Simulation summary

With r2SCAN meta-GGA, we obtain for KCu₈As₄ (space group I4/m, no. 87) a theoretical band gap E_g of 0.0 eV.

With HSE06 hybrid DFT, we obtain for KLiZnO₂ (space group C2/m, no. 12) a theoretical band gap E_g of 3.9 eV.

With PBE0, we obtain for sphene (CaTiSiO₅) (space group C2/c, no. 15) a theoretical band gap E_g of 5.5 eV.

With HSE06+D3, we obtain for RhPBr₂ (space group C2/m, no. 12) a theoretical band gap E_g of 0.9 eV.

Calculations on ZrTe4 (space group P4/mcc) with r2SCAN meta-GGA yield a theoretical band gap E_g of 0.0 eV.

Calculations on In₇AlP₈ (space group F4̄3m, no. 216) with HSE06 hybrid DFT yield a theoretical band gap E_g of 1.7 eV.

With r2SCAN+rVV10, we obtain for Zn₃Al₂Te₆ (space group R3, no. 146) a theoretical band gap E_g of 2.2 eV.

Calculations on Ag₃PSe₄ (space group I4̄2m, no. 121) with HSE06 hybrid DFT yield a theoretical band gap E_g of 1.3 eV.